Calculated properties

CaY₄Pd₁₅ (space group P4/mmm) was studied in r2SCAN, where its permittivity at 633 nm (ε1) equals 12 and its permittivity at 633 nm (ε2) equals 12.
Within r2SCAN, AgAu2 (space group Immm) is found to have a permittivity at 633 nm (ε1) of -14 and a permittivity at 633 nm (ε2) of 2.4.
Within r2SCAN, HfZrFeCu (space group F4̄3m) is found to have a permittivity at 633 nm (ε1) of 0.32 and a permittivity at 633 nm (ε2) of 16.
PdAgZn4 (space group C2/m) was studied in r2SCAN, where its permittivity at 633 nm (ε1) equals -16 and its permittivity at 633 nm (ε2) equals 12.
LaZn₂GaGe (space group Imm2) was studied in r2SCAN, where its permittivity at 633 nm (ε1) equals 0.73 and its permittivity at 633 nm (ε2) equals 24.
Within r2SCAN+rVV10, LaAuSb₂ (space group P4/nmm) is found to have a permittivity at 633 nm (ε1) of 11 and a permittivity at 633 nm (ε2) of 22.
Within r2SCAN, CrNi₉Si₂ (space group P4/mmm) is found to have a permittivity at 633 nm (ε1) of -12 and a permittivity at 633 nm (ε2) of 30.
Co2NiSi (space group I-4m2) was studied in r2SCAN, where its permittivity at 633 nm (ε1) equals -0.28 and its permittivity at 633 nm (ε2) equals 29.
MgIn2Al (space group I-4m2) was studied in r2SCAN, where its permittivity at 633 nm (ε1) equals -47 and its permittivity at 633 nm (ε2) equals 19.
LaIrC₂ (space group Amm2) was studied in r2SCAN, where its permittivity at 633 nm (ε1) equals 11 and its permittivity at 633 nm (ε2) equals 17.
Sc₈Si₃Te₄Se (space group R3̄m) was studied in r2SCAN, where its permittivity at 633 nm (ε1) equals 3.9 and its permittivity at 633 nm (ε2) equals 14.
Y₄CuGa₃ (space group P4/mmm) was studied in r2SCAN, where its permittivity at 633 nm (ε1) equals -0.43 and its permittivity at 633 nm (ε2) equals 25.